Simulation summary

| crystal | functional | remark | 0 K thermochemical threshold energy [eV] |
|---|---|---|---|
| gas-phase ion-pair formation e⁻ + ZnMe2(PMe3) → ZnMe(PMe3)⁺ + CH3⁻ + e⁻ | r2SCAN-D4//ωB97X-D3(BJ) | not checked against measurements | 7.46 |